At the LAK on r²SCAN geometries level, a Zn atom (bonded to 4 O; 2.61 Å from the defect) at an O vacancy (charge 0; the missing O was bonded to 1 In, 1 Ga and 1 Zn; nearest metals Ga at 1.7 Å, Zn at 1.8 Å, Zn at 2.6 Å, In at 2.9 Å and Ga at 3.7 Å) in amorphous phase of In-Ga-Zn-O with 2:1:2 cation stoichiometry (remark: such values missed their lab check; a learned potential made the glass) shows a ⁶⁷Zn quadrupolar coupling constant C_Q of 21.7 MHz.
At the ωB97M-V//ωB97X-D3(BJ) level, the gas-phase dissociative electron attachment e⁻ + MgCp(vinyl) → Mg(vinyl)⁻ + Cp (remark: not checked against measurements) shows a thermochemical threshold at 0 K of 2.67 eV.
According to r²SCAN, (V_O + H) near the interface of GaN(0001) with overlying Al2O3 (1.1 Å into the amorphous Al2O3 from interface 2, the N face, (000-1), of GaN against Al2O3) (remark: one site in one model; the passivant doesn't stay bonded at the defect; the defect moves or rebonds away from this site; includes a wider rearrangement of the stack; its depth differs with its charge; the same calculation in HSE06 missed its lab check) has a thermodynamic charge transition level ε(+3/+1) referenced to the GaN valence band maximum of 1.49 eV.
At the rev-vdW-DF2 level, SiH2I2 adsorbed on Co-precovered (5.4 nm⁻²) Si-terminated CoSi2(111) (1.12 nm² cell) (remark: this method missed its lab check on clean surfaces; an adsorbed state may be short-lived; it may split as it lands) shows an adsorption energy E_ads (negative = bound) of -2.85 eV.
According to r²SCAN+rVV10, the ligand transfer Cl* + HCOOH → HCOO* + HCl, which hands HCOO to a top Cu atom (originally bonded to 3 Cl) on (110) surface of CuCl (1.60 nm² cell) (remark: not checked against measurements; the whole slab distorted, so it may not be the real surface) has an E_ads of the reactant prior to reaction (more negative = stronger binding) of -0.69 eV, a net reaction energy including product desorption, relative to the separated reactants of 0.51 eV, a reaction energy to the adsorbed products, referenced to the separated reactants, excluding desorption of 0.23 eV and a desorption energy (E_des) of the gas-phase product of 0.28 eV.
According to RPBE//r²SCAN+rVV10, the etch step *Ga + *AsH2 + HCl(g) → *Ga-Cl + AsH3(g) (HCl turning AsH2 into AsH3, with its Cl going to Ga; once the site has reacted with 2 HCl) on clean In0.5Ga0.5As(110) (1.46 nm² cell) (remark: not checked against measurements; the alloy is an ordered stand-in) has an E_ads = E(surface + reactant) − E(surface) − E(reactant) of -0.06 eV, an energy of the separated products relative to the separated reactants of -0.98 eV and an E(adsorbed products) − E(separated reactants) of 0.15 eV.
At the r²SCAN+rVV10 level, a tantalum dopant on a cadmium site in CdTe shows a Bader charge of the Ta atom in charge state +3 of 1.53 e, a Bader charge of the Ta atom in charge state +2 of 1.41 e and a Bader charge of the Ta atom in charge state +1 of 1.26 e.
According to r²SCAN+rVV10, Ba-doped monoclinic Hf0.5Zr0.5O2 (P21/c) with Ba on 6.25% of cation sites and charge-compensating vacancies on 3.12% of O sites (clamped to the polar phase's (001) plane at 0% biaxial strain, in its own lowest orientation, one quasi-random Hf15Zr15Ba2O62 cell) (remark: not checked against measurements) has an energy difference from the polar Pca2_1 film, E − E_film(Pca2_1) of -10.5 meV per formula unit.
At the GGA-PBEsol level, site-exchange disorder in ScSi [Cmcm, orthorhombic] (long-range order parameter 0.75, where 1 is ordered and 0 random) (remark: the lattice partly rebuilt itself on relaxing; a cell changed shape, which a film might not allow; not fully relaxed) shows an atomic RMSD from ideal lattice sites of 0.60 Å and a largest principal strain against the perfect crystal at equal volume, in any cell, uncertain by up to 2 points of 5.2 %.
At the HSE06 ΔSCF on r²SCAN geometries level, an O atom (of a hydroxyl; neighbours Ga at 2.24 Å (which has 6 O), In at 2.26 Å (5 O), In at 2.28 Å (6 O); H at 0.969 Å; 0.97 Å from the defect) at interstitial H (charge -1; as a hydroxyl; nearest metals Ga at 2.4 Å, In at 2.6 Å, In at 2.7 Å, In at 2.8 Å and In at 2.9 Å) in amorphous indium gallium oxide with an atomic In:Ga ratio of 3:1 (remark: a learned potential made the glass; metals trap two of the electrons, and in HSE06 such forms are almost never as stable as charge +1; includes a lasting rearrangement of the glass; without the cell's charged background, about 0.2 eV higher per unit of positive charge) shows an O 1s core-level shift (CLS) from the mean O binding energy in the pristine film of 1.44 eV.
At the r²SCAN level, the 102 O atoms in amorphous phase of In-Ga-Zn-O with 2:3:1 cation stoichiometry (defect-free, quenched sample 6) (remark: not checked against measurements; a learned potential made the glass) shows an initial-state O 1s BE shift vs. the overall O mean, averaged over the 28 atoms with 1 In and 2 Ga nearest neighbors of -0.10 eV, a mean O 1s core-level binding-energy shift for the 5 sites with 1 In, 2 Ga and 1 Zn nearest neighbors (initial state, relative to the mean of all O sites) of 0.55 eV, a mean O 1s core-level binding-energy shift for the 7 sites with 1 In, 1 Ga and 1 Zn nearest neighbors (initial state, relative to the mean of all O sites) of -0.15 eV and a mean O 1s core-level binding-energy shift for the 5 sites with 1 In, 1 Ga and 2 Zn nearest neighbors (initial state, relative to the mean of all O sites) of 0.33 eV.
At the binary-encounter-Bethe (BEB) theory on G0W0 levels//ωB97X-D3(BJ) level, gaseous Si(allyl)Me3 (name: (allyl)trimethylsilane) (remark: not checked against measurements) shows an electron collisional ionisation rate coefficient in a Maxwellian plasma with kT_e = 2 eV of 5e-16 m³/s, an electron collisional ionisation rate coefficient in a Maxwellian plasma with kT_e = 3 eV of 4.2e-15 m³/s, an electron collisional ionisation rate coefficient in a Maxwellian plasma with kT_e = 5 eV of 2.9e-14 m³/s and an electron collisional ionisation rate coefficient in a Maxwellian plasma with kT_e = 10 eV of 1.5e-13 m³/s.
According to HSE, Cr on Ge's site in diamond-cubic Ge [Fd-3m] (at the measured lattice, charge -1, spin 3/2, about C3v symmetry, nucleus: Ge with 4 Ge at 2.45 to 2.46 Å, 6.17 Å from the atom with the most spin, mean of 6 alike) (remark: may be spin-contaminated; sensitive to the k-mesh; the isotropic part lacks core polarization) has an isotropic component of the germanium-73 hyperfine tensor of 1.40 MHz and a ⁷³Ge axial hyperfine parameter b (defined by A∥ = a + 2b) of 0.37 MHz.
At the HSE06 on r²SCAN geometries level, an O atom (bonded to 1 In, 1 Ga and 2 Zn; to 1 In, 1 Ga and 1 Zn without the defect; 3.17 Å from the defect) at an O vacancy holding two H (charge +2; as one H on metal and a hydroxyl; the missing O was bonded to 2 In and 1 Ga; nearest metals Ga at 1.7 Å, In at 2.3 Å, In at 2.9 Å, In at 3.3 Å and Zn at 3.4 Å) in amorphous In-Ga-Zn oxide (In:Ga:Zn = 3:1:1) (remark: such values missed their lab check; a learned potential made the glass; includes a lasting rearrangement of the glass) shows a ¹⁷O quadrupole coupling C_Q (eQV_zz/h) of -4.36 MHz.
At the r²SCAN level, a complex of an arsenic dopant on a silicon site and a chlorine dopant on a carbon site in 4H-SiC (4H polytype, charge +2, on the Si site with 4 C at 1.89 to 1.90 Å and the C site with 4 Si at 1.89 Å) shows a ⟨q_Bader⟩ over 2 C atoms at 2.2 Å from the defect centre of -2.26 e, a Bader charge of one C atom 2.3 Å from the defect center of -2.24 e, a ⟨q_Bader⟩ over 3 Si atoms at 3.0 Å from the defect centre of 2.72 e, a ⟨q_Bader⟩ over 2 C atoms at 3.4 Å from the defect centre of -2.72 e, a ⟨q_Bader⟩ over 2 Si atoms at 3.5 Å from the defect centre of 2.73 e and a ⟨q_Bader⟩ over 2 Si atoms at 3.6 Å from the defect centre of 2.72 e.
According to DD-RSH-CAM, a boron dopant on an oxygen site in MgZnO2 [Pmc21, orthorhombic] (an ordered alloy, on the 2a site with 2 Mg + 2 Zn neighbours at a mean 1.98 Å) (remark: the host's gap may be too wide) has a transition level ε(3+/+) measured from the VBM of 4.17 eV, a transition level ε(3+/+) measured down from the CBM of 1.56 eV, a transition level ε(+/−) measured from the VBM of 5.58 eV and a transition level ε(+/−) measured down from the CBM of 0.15 eV.
According to HSE, a V_O–2H complex near the HfO2/Si(001) interface (1.1 Å into the amorphous HfO2 from interface 1, the upper (001) face of Si against HfO2) (remark: one site in one model; shallow levels aren't counted) has a preferred charge state for a Fermi level at the Si valence-band edge of 2 e and a stable defect charge at the n-type limit of the Si gap (E_F = E_CBM) of 0.00 e.
At the RPBE//rev-vdW-DF2 level, N2H4 on Cl-precovered Mo(321) (7.2 Cl/nm²) (1.11 nm² cell) (remark: the same calculation in rev-vdW-DF2 missed its lab check on clean surfaces) shows an adsorption energy E_ads (negative = bound) of -0.79 eV and an adsorption energy relative to that on the clean surface (positive = destabilized) of 0.34 eV.
At the HSE06 on r²SCAN geometries level, an O atom (bonded to 1 In, 1 Ga and 1 Zn; 2.60 Å from the defect) at an O vacancy with one H 3.7 Å away (charge -1; as H on metal; the missing O was bonded to 1 In, 1 Ga and 2 Zn; the metals nearest to the vacant site are Ga at 1.2 Å, Ga at 1.7 Å, Ga at 2.8 Å, Zn at 3.0 Å and In at 3.3 Å) in amorphous InGaZnO4 generated with a cooling rate of 3 K/ps (remark: such values missed their lab check; a learned potential made the glass; it may ionize in a larger cell; metals trap two of the electrons, and in HSE06 such forms are almost never as stable as charge +1; the sign means little, as η is near 1) shows a ¹⁷O quadrupole coupling C_Q (eQV_zz/h) of 4.80 MHz.
At the ωB97M-V/SMD//B3LYP-D4 with 12 explicit outer waters level, the 1−/2− redox pair of [TiF5(H2O)] in aqueous solution (remark: the method's mean absolute error on like measurements is 0.19 V) shows an E°_red (vs. SHE) of -0.41 V.
At the r²SCAN level, an O atom (bonded to 1 Ga and 3 Zn; 3.13 Å from the defect) at an O vacancy (charge 0; the missing O was bonded to 1 Ga and 2 Zn; nearest metals Ga at 1.5 Å, Zn at 1.5 Å, Zn at 2.2 Å, Zn at 3.2 Å and Zn at 3.6 Å) in amorphous gallium zinc oxide with an atomic Ga:Zn ratio of 1:5 (remark: not checked against measurements; a learned potential made the glass; with the core hole its sign may differ) shows an initial-state oxygen 1s core-electron binding energy minus its mean value in the film without defects of 0.13 eV and an O 1s binding energy shift in the initial-state approximation, relative to the same atom without the defect of -0.13 eV.
According to HSE, a gold dopant on an aluminum site in AlN (charge 0, spin 1, about C1 symmetry, nucleus: Al with 4 N at 1.87 to 1.90 Å, 3.14 Å from the atom with the most spin) (remark: the isotropic part lacks core polarization) has a smallest-magnitude principal component of A(²⁷Al) of -5.62 MHz, an intermediate-magnitude principal component of A(²⁷Al) of -6.26 MHz and a ²⁷Al principal hyperfine constant A_ii (largest in magnitude) of -6.85 MHz.
According to r²SCAN+rVV10, a single In atom adsorbed on the pristine β-Si3N4(0001) surface (remark: the surface is metastable, as it has a lower form) has a shortest interatomic distance to N at the top of the lowest hopping barrier of 2.44 Å, a h_TS of the easiest hop (zero at the clean surface's outermost atom) of 1.20 Å, a Bader charge at the transition state for the most favourable hop of 0.70 e and an absolute value of the Hirshfeld-projected spin moment on the adatom, easiest-hop TS of 0.08 μ_B.
At the PBEsol ΔSCF on r²SCAN+rVV10 geometries level, a C atom (in C2H5; bonded to 3 H and C) of the adsorbed product of the step ZnEt2 → ZnEt* + Et* on bare Cu(110) slab (coverage 0.93 per nm²) (remark: its lab check passed, but had no case like this; the product may have lower forms) shows a binding energy of the C 1s photoemission line (zero at the Fermi level, calibrated using one measured line) of 284.14 eV.